DFT results

Compound  Symmetry  Method  Frequency of the highest polar LO mode [cm^-1]
monoclinic BiSr2SbO6  C2/m, no. 12  r²SCAN  672
orthorhombic Al4ZnS7  Pmn21, no. 31  r²SCAN and r²SCAN+rVV10  554
tetragonal HfBaN2  P4/nmm, no. 129  r²SCAN  748
monoclinic TaMgLaSrO6  Pc, no. 7  r²SCAN  784